Br2 Ga1 I1 (space group P-1, triclinic) by LDA -> directionally averaged hole effective mass (harmonic mean) 0.706 m₀, isotropic shear modulus μ (Hill approximation) 6.07 GPa, Young's modulus (Voigt–Reuss–Hill average) 15.66 GPa, Poisson's ratio (Voigt–Reuss–Hill average) 0.290